Simulation summary

Crystal & Symmetry & Case & Theory & Theoretical E$_{g}$^dir [eV] \\
\hline
NbO$_{4}$Rh & - & slab model of the (001) surface, about 13 Å thick (on the ordered crystal's own axes), with Se for the outermost O & HSE06 & 1.177 \\
Al$_{3}$Ga$_{2}$InP$_{6}$ & #5 & (100) slab, 5.9 Å film & N12-SX & 1.269 \\
tetragonal scheelite BiVO4 & I41/a & - & HLE16 & 2.255 \\
Zn5S2SeTe2 & I-4m2 & (100) surface, 6.1 Å film & HSE06 & 2.142 \\